{"compound": "monoclinic HfO2", "space_group": "#14", "system": "O-Zr pair (O_i–Zr_Hf), charge +2, atom: Hf with 8 O at 2.04 to 2.27 Å, 2.3 Å from the defect", "method": "r²SCAN ΔSCF", "remark": "such values missed their lab check, which had only other elements; the frozen core may make Hf's shifts 10 to 20% too large", "Hf 4f core-electron binding energy shift (ΔCEBE) relative to the pristine lattice [eV]": 0.73, "Hf 4f initial-state CLS vs. defect-free bulk [eV]": 0.75, "ΔEB(Hf 4f) due to final-state effects (vs. the pristine host) [eV]": -0.02}
{"compound": "HfSiO4", "space_group": "#141", "system": "H-H pair (H_i–H_i), charge -2, atom: Hf with 8 O at 2.10 to 2.33 Å, 2.9 Å from the defect", "method": "HSE06 ΔSCF on r²SCAN geometries", "remark": "such values missed their lab check, which had only other elements; the frozen core may make Hf's shifts 10 to 20% too large", "Hf 4f core-electron binding energy shift (ΔCEBE) relative to the pristine lattice [eV]": -0.97}
{"compound": "monoclinic HfO2(010) between TiN(001) electrodes with 3.7 more O per nm²", "system": "Hf atom (bonded to 5 O at 1.94 to 2.14 Å; 2.0 Å from the defect's centre; 3.2 Å into the monoclinic HfO2(010) from the electrode's outer plane) at an O vacancy (2.0 Å into the monoclinic HfO2(010) from the electrode's outer plane) in a stack", "method": "r²SCAN ΔSCF", "remark": "atoms' shifts narrowly missed their lab check; one small model of the interface; includes a wider rearrangement of the stack; atoms move off their sites; the defect has rebonded away from its first site; the shift's zero is unsure by a few tenths of an eV; the frozen core made Hf's shifts 21% too large in test molecules", "Hf 4f core-level shift relative to the mean binding energy 3 to 5.5 Å from the metal in defect-free monoclinic HfO2(010) [eV]": -0.19}